Within r²SCAN with spin–orbit coupling, NbCrB4 (P6/mmm, No. 191) is found to have a m_L(Cr) with spins along the c direction of -0.001 Bohr magnetons and an orbital moment μ_L of Cr for spins parallel to the a axis of -0.013 Bohr magnetons. titanium(III) oxide (C2/c, No. 15) was studied in r²SCAN+U, where its convex hull distance ΔE_hull equals 0.0 meV/atom and its ρ equals 4.39 g/cm³. When Ti2O3 (hexagonal, R-3c) is measured, the density is 4.6 g/cm³ (theoretical density).